Calculations on Nb3C2I [#164] with GGA-PBE yield a density of states within about 0.4 eV of the Fermi level of 0.470 states/eV per atom. With MS2, we obtain for the (11-20) surface of wurtzite SiGe [P63mc] (5.9 Å film, hydrogen-capped) (remark: doubtful: it includes the strain energy of another functional's geometry) a surface energy relative to the bulk and H2 molecules of 0.138 J/m². With r2SCAN+rVV10, we obtain for a sheet of ZrSnS2Se2 [Cm] (1 layer) (remark: doubtful: it includes the strain energy of another functional's geometry) a formation energy of -0.98 eV/atom. Calculations on Al incorporated on the Pb sublattice (Al(Pb)) (site 1 of 3) in ordered PbSe0.2Te0.8 [#166] (20% Al) with GGA-PBEsol yield a lattice constant a of 4.323 Å, a lattice constant c of 55.83 Å, a mean distance from the doped site to its 6 nearest neighbours of 2.921 Å and a change in volume per atom of -6.609 %.